Calculated properties

hexagonal BN, magnesium atom occupying a boron lattice site, at the measured lattice, charge +1, spin 1, about C3v symmetry, nucleus: B with 3 N at 1.44 to 1.45 Å, 3.43 Å from the atom with the most spin, mean of 3 alike
functional: HSE
C_Q(¹¹B): 3.72 MHz
η_Q: 0.01
atomic spin population (Voronoi partitioning): 0.000 electrons